Simulation summary

compound	symmetry	system	theory	result	experiment
BaPd4Sb4	Cmcm	(112) surface	DFT-r2SCAN	surface energy 0.5 J/m2	-
WTaN2	No. 194	-	DFT-r2SCAN	volume 10 Å³/atom	-
Ba2OSe	No. 59	-	r2SCAN+rVV10	net moment 0.0 μB/atom	-
OsSi2 (osmium disilicide)	No. 64	-	DFT-r2SCAN	energy of formation -0.5 eV/atom	formation enthalpy = -24.6 kcal/mol (298 K)
K4Ga4Ge12Si7	P-43n	-	DFT-r2SCAN	shear modulus 47 GPa; Young's modulus 114 GPa	-
ZnGa4ON4	R3m	-	DFT-r2SCAN	volume 11 Å³/atom	-
BaAu	Cmcm	-	DFT-r2SCAN	shear modulus 12 GPa; Young's modulus 33 GPa	-
TlTiS2	P63/mmc	-	r2SCAN, from the Fermi surface	mean plasma frequency 3.90 eV	-
ZnHgTe2	No. 122	temperature: 300	Boltzmann equation in PET-MAD, on a structure that the potential relaxed and DFT didn't	mean lattice thermal conductivity at 300 K by the Boltzmann equation in a learned potential 1.69 W/(m K); lattice thermal conductivity in its best direction at 300 K by the Boltzmann equation in a learned potential 1.71 W/(m K); lattice thermal conductivity in its worst direction at 300 K by the Boltzmann equation in a learned potential 1.64 W/(m K); ratio of the best direction's lattice thermal conductivity to the worst's at 300 K by the Boltzmann equation in a learned potential 1.04; mean lattice thermal conductivity with one isotope of each element at 300 K by the Boltzmann equation in a learned potential 1.70 W/(m K); mean width of the phonons, as a share of their frequency, at 300 K by the Boltzmann equation in a learned potential 2.70 %	-
NaAsS2	No. 15	temperature: 300	Boltzmann equation in PET-MAD, on a structure that the potential relaxed and DFT didn't	mean lattice thermal conductivity at 300 K by the Boltzmann equation in a learned potential 0.71 W/(m K); lattice thermal conductivity in its best direction at 300 K by the Boltzmann equation in a learned potential 0.77 W/(m K); lattice thermal conductivity in its worst direction at 300 K by the Boltzmann equation in a learned potential 0.62 W/(m K); ratio of the best direction's lattice thermal conductivity to the worst's at 300 K by the Boltzmann equation in a learned potential 1.25; mean lattice thermal conductivity with one isotope of each element at 300 K by the Boltzmann equation in a learned potential 0.71 W/(m K); mean width of the phonons, as a share of their frequency, at 300 K by the Boltzmann equation in a learned potential 4.72 %	-
C10H17	P-1	-	HSE06+D3	calculated least direct gap 3.57 eV; density 1.09 g/cm³; energy above competing phases 76 meV/atom	-
Y3CH	No. 12	-	DFT-r2SCAN	shear modulus 31 GPa; Young's modulus 80 GPa	-